At the r2SCAN+rVV10 level, monoclinic C6H20N2O8P2 (P2_1/c) shows an electron occupation of the 2p subshell per carbon atom of 3.0, a barycentre of the filled part of the C 2p band referenced to the valence band edge Ev of -3.70 eV, an electron occupation of the 1s subshell per hydrogen atom of 0.6, a barycentre of the filled part of the H 1s band referenced to the valence band edge Ev of -5.08 eV, an electron occupation of the 3p subshell per phosphorus atom of 1.1 and a barycentre of the filled part of the P 3p band referenced to the valence band edge Ev of -5.02 eV. According to DFT (r2SCAN), tetragonal Pd3Cu4Au (P4/mmm) has an elastic stiffness constant C11 of 181 GPa, an elastic stiffness constant C12 of 168 GPa, an elastic stiffness constant C13 of 159 GPa, an elastic stiffness constant C33 of 200 GPa, an elastic stiffness constant C44 of 97.8 GPa and an elastic stiffness constant C66 of 104 GPa.